DFT results

Q: What does r²SCAN+rVV10 give for a tetragonal P4mm PbZr0.5Ti0.5O3(001) ferroelectric capacitor with Cu(001) electrodes under short-circuit boundary conditions (16 cation planes thick, ending in (Zr,Ti)O2 below and PbO above, ordered alloy, fcc Cu strained to fit the film, single domain, polarized toward the top interface, at the interface that the polarization points away from) (remark: not checked against measurements)?
A: The areal density of contacts between titanium in the film and copper in the electrode is 12.6 per nm², the smallest interatomic separation between film-side Ti and electrode-side Cu is 2.93 Å and the average Ti(film)–Cu(electrode) bond length is 2.96 Å.